DFT results

At the TPSS level, KHfTe₂ (space group #160) shows a density of electronic states g(E) within roughly 0.2 eV on either side of the Fermi level of 0.525 states/eV per atom and a mean carrier speed at the Fermi energy of 4.342 10⁵ m/s.